Simulation summary

wurtzite ZnO (P63mc), Li on Zn's site next to Na on Zn's site, in its lowest form at each charge | hybrid DFT (HSE06) (remark: not checked against measurements) | ΔE^f (q = -1, EF = Ev, hydrostatic, ΔV/V0 = -1.5%) 40 meV | ΔE^f (q = -1, EF = Ev, hydrostatic, ΔV/V0 = +1.5%) -53 meV | formation enthalpy change of the defect in charge state -1 with -2% equibiaxial strain in the (001) plane, Fermi energy at the valence-band edge 7 meV | formation enthalpy change of the defect in charge state -1 with +2% equibiaxial strain in the (001) plane, Fermi energy at the valence-band edge -85 meV | strain-induced shift in formation energy for the lowest-energy defect orientation, uniaxial stress along [100], -1% strain, q = -1, EF = E_VBM -24 meV | strain-induced shift in formation energy for the lowest-energy defect orientation, uniaxial stress along [100], +1% strain, q = -1, EF = E_VBM -31 meV
uncovered (110) face of molybdenum, band of the Si-H stretch of SiH bonded to four Mo (one mode per cell) at the reacting site before the step SiH2* → SiH* + H* (earlier: SiH4 dissociates at its bond to H, then the fragment gives H to the face), lateral cell size 1.1 nm² | DFT (PBEsol) (remark: not checked against measurements) | IIR per cell (E ⊥ surface) 28 km/mol
amorphous phase of Ta3N5, reaction Ta-N + H2S → Ta-SH + H-N of one molecule with one Ta-N bond, at one 2.01 Å bond picked for a low transition state and as typical, with the attacked Ta bonded to 5 N, and the leaving N to 3 Ta at angles of 101° and 141° to the bond | r2SCAN+rVV10 (remark: this method missed its lab check on reaction energies; a learned potential made the glass; other bonds change too; the search is unsure in glasses with a metal; the molecule falls apart with no barrier; the attacked bond doesn't fully break; includes a lasting rearrangement of the glass) | change in Gibbs free energy on reaction at 1 bar per gaseous species and 25 °C 0.74 eV | change in Gibbs free energy on reaction at 1 bar per gaseous species and 400 °C 1.43 eV | change in Gibbs free energy on reaction at 1 bar per gaseous species and 900 °C 2.32 eV
zinc-blende GeSi (F-43m), point defect Nb_Si | DD-RSH-CAM (remark: less sure for a partly filled d or f shell; a charge may not be stable) | donor level (+1/0) above Ev 0.18 eV | donor level (+1/0) below Ec 0.82 eV | acceptor level (0/-1) above Ev 0.38 eV | acceptor level (0/-1) below Ec 0.63 eV
α-Al2O3 (R-3c), La_Al–Si_Al center, defect charge -1, C1 point symmetry | PBEsol at r2SCAN's lattice | mean separation of the defect's silicon atom from 3 neighbouring oxygen atoms 1.717 Å
hafnon (HfSiO4), La_Hf–v_O center, charge -2, spin 1/2, about Cs symmetry, nucleus: Hf with 8 O at 2.09 to 2.35 Å, 3.54 Å from the atom with the most spin | hybrid DFT (HSE06) | site spin magnetisation (Voronoi-cell integration) 0.001 electrons
entrance-channel complex of the gas-phase NbCl5 + CH3CH2OH → Nb(CH3CH2O)Cl4 + HCl protolysis, singlet state | ωB97X-D3(BJ) | H–Cl separation for the bond created by the reaction 2.52 Å | hydrogen-chlorine bond order from Mayer analysis for the bond that the reaction forms 0.00
4H-SiC (P63mc), C_i–O_i center, spin-polarized, total moment 0 μB at charge state 0 and 1 μB at charge state -1, not the lowest-energy structure but a metastable one at charge state 0 | DD-r2SCAN (remark: such barriers missed their lab check, and real ones can be far lower) | classical electron trapping barrier from configuration-coordinate potential energy curves, defect charge 0 before capture 0.59 eV | Marcus barrier for electron capture in charge state 0 0.58 eV | classical thermal barrier for hole capture from the 1D configuration-coordinate model, starting charge state -1 1.38 eV | Marcus barrier for valence-band hole capture by the -1 charge state 1.04 eV
BH2N(C(CH3)(NCH3))(CH3)* → BHN(C(CH3)(NCH3))(CH3)* + H* on the Ru(10-11) surface | harmonic transition-state theory on RPBE//rev-vdW-DF2 | log10 of the backward rate constant in site⁻¹ s⁻¹ at 300 °C and unit coverages 8.4 | log10 of the reactive uptake coefficient per gas-surface collision at T = 300 °C 0.0
reaction Rh(C2H4)2(acac)* + O* → Rh(CH3C(O)CHC(CH2)O)(C2H4)2* + OH* on Rh(100), acac: acetylacetonate | optB88-vdW//rev-vdW-DF2 (remark: this method puts whole depositions too far uphill) | energy of reaction with all species adsorbed separately -0.53 eV
Ti2AlC (P63/mmc), Ti-site vanadium | DFT (r2SCAN) (remark: not checked against measurements) | solution energy of V relative to bulk V and bulk Ti 0.44 eV
adsorbed nickel cluster of 6 atoms on single-layer MoTe2, minimum-energy piled-up or vertical arrangement | r2SCAN+rVV10 (remark: an atom lies within the surface) | smallest Ni-Ni separation within the cluster 2.28 Å | shortest distance to a surface Te atom 2.39 Å | qB(cluster) -0.65 e | μ_spin(cluster), Hirshfeld 1.8 μB | E_adh, frozen free-cluster reference (positive = bound) 8.42 eV
amorphous InGaZnO_x (In/Ga/Zn molar ratio 1/3/2), Ga atom (bonded to 4 O; 3.63 Å from the defect) at an O vacancy (charge 0; the missing O was bonded to 1 In and 2 Zn; nearest metals Zn at 1.8 Å, In at 1.8 Å, Zn at 1.8 Å, In at 3.4 Å and In at 3.4 Å) | HSE06 on r2SCAN geometries (remark: such values missed their lab check; a learned potential made the glass) | nuclear quadrupole coupling constant C_Q of ⁷¹Ga 20.1 MHz
initially bare Al(110), then modified (added Br: 8.9 per nm²), recoil ejection of AlBr2 from the surface, kick along the outward normal to the group AlBr2 as a whole, which has 2 Al-Br bonds to the surface and whose Al lies 1.16 Å below the highest atom, 0.90 nm² cell at 0 K, one trajectory after a recoil of 2.983 eV | r2SCAN molecular dynamics | rise in potential energy 31.23 fs into the simulation 0.51 eV | rise in potential energy 66.3 fs into the simulation 1.11 eV | rise in potential energy 128.63 fs into the simulation 1.79 eV
amorphous InGaZnO_x (In/Ga/Zn molar ratio 1/4/1), In atom (bonded to 6 O; 3.24 Å from the defect) at interstitial H (charge -1; as H on metal; nearest metals Ga at 1.6 Å, Ga at 1.8 Å, Zn at 2.8 Å, Ga at 3.1 Å and In at 3.2 Å) | HSE06 on r2SCAN geometries (remark: such values missed their lab check, which had only other elements; a learned potential made the glass; usually not the lowest form at this charge) | ¹¹⁵In C_Q 131 MHz
single Co adatom on 3% biaxially tensile-strained Ti(0001) | r2SCAN+rVV10 (remark: this method missed its lab check on metal adatoms; the adatom is metastable, as it's lower once it enters or rearranges the surface; functionals disagree on its spin) | adsorption energy relative to the free atom (negative = bound) -4.008 eV
amorphous oxide of Ga and Zn in the atomic ratio 1:5, Zn atom (bonded to 4 O; 3.18 Å from the defect) at an O vacancy with one H 2.8 Å away (charge -1; as H on metal; the missing O was bonded to 1 Ga and 2 Zn; the metals nearest to the vacant site are Zn at 1.5 Å, Ga at 1.6 Å, Zn at 1.9 Å, Zn at 3.2 Å and Zn at 3.5 Å) | LAK on r2SCAN geometries (remark: such values missed their lab check; a learned potential made the glass; metals trap two of the electrons, and in HSE06 such forms are almost never as stable as charge +1) | ⁶⁷Zn C_Q -19.4 MHz
tetragonal rutile SnO2, point defect Ir_Sn, charge +2, spin 1/2, about D2h symmetry, nucleus: Sn with 6 O at 2.04 to 2.16 Å, 3.75 Å from the atom with the most spin, mean of 4 alike | hybrid DFT (HSE06) | site spin magnetisation (Voronoi-cell integration) -0.001 electrons | Np↑ − Np↓ in the atom's PAW sphere -0.001 electrons
vacant O site near the interface of orthorhombic-phase HfO2(100) on amorphous Al2O3, 0.0 Å into the amorphous Al2O3 from interface 1, total charge +1, reaction: H in the O vacancy → the vacancy + H on a nearby anion | HSE06 + transition-state theory with a kT/h prefactor (remark: one path at one site in one model; not checked against measurements) | order of magnitude, log10(k/s⁻¹), of the forward rate with zero-point vibrational energy correction at 125 °C -20.2 | order of magnitude, log10(k/s⁻¹), of the forward rate with zero-point vibrational energy correction at 400 °C -6.5
O dangling bond backed by a single Si near the interface of amorphous SiO2 deposited on monolayer MoS2, 1.6 Å into the amorphous SiO2 from interface 1, total charge 0, reaction: O-H + H′2 → O-H′ + HH′ | r2SCAN+rVV10 + transition-state theory with a kT/h prefactor (remark: one path at one site in one model; the same calculation in HSE06 missed its lab check) | order of magnitude, log10(k/s⁻¹), of the forward rate with zero-point vibrational energy correction at 125 °C -12.2 | order of magnitude, log10(k/s⁻¹), of the forward rate with zero-point vibrational energy correction at 400 °C -1.7 | log10 of the backward rate constant in s⁻¹, including ZPE correction, at 125 °C -12.3 | log10 of the backward rate constant in s⁻¹, including ZPE correction, at 400 °C -1.8
HfZrO4 (Pc), C_O–Ga_Hf center, polar orthorhombic phase, Hf and Zr in alternate (001) planes, charge 0, spin 1/2, on the O site with 2 Hf and 1 Zr at a mean 2.11 Å, about C1 symmetry, nucleus: C with 1 O at 1.44 Å, 1 Ga at 1.90 Å and 1 Zr at 2.31 Å, part of the defect and with the most spin | DD-PBE0 on HSE06 geometries (remark: this charge is never the stable one) | A_iso(¹³C) 88.6 MHz | anisotropic ¹³C HFC A_aniso (A∥ = A_iso + 2A_aniso) 69.4 MHz | site spin magnetisation (Voronoi-cell integration) 0.753 electrons
In adatom defect on a suspended 1T-ZrS2 monolayer | r2SCAN+rVV10 (remark: depends on the cell's size; not checked against measurements) | binding energy of the free neutral atom to the sheet (positive if bound) 2.52 eV
Si28B6P4O75 model of BPSG with three B and two P for every 14 Si, reaction Si-O + HBr → Si-Br + H-O of one molecule with one Si-O bond, at one 1.62 Å bond picked for a low transition state, with the attacked Si bonded to 4 O, and the leaving O to 1 B and 1 Si at an angle of 123° to the bond, before the molecule comes | r2SCAN+rVV10 (remark: the glass is a bond-switching model) | Bader atomic charge Q of the attacked silicon centre 3.26 e | Bader effective charge of the departing O atom -1.62 e
an extra Cl atom in amorphous W2N, in one cell, at the most stable site, with nearby atoms W 2.33, W 2.43, W 2.54, W 2.54, W 2.55 Å away, without zero-point energy | DFT (r2SCAN) (remark: not checked against measurements; the glass itself settled at a site, which makes this unsure; a cell of the glass isn't fully settled; a most stable site has a host atom moved to another place, and a lower one may have been missed; a learned potential made the glass) | dissolution energy per atom from gaseous Cl2 at the most stable site 0.21 eV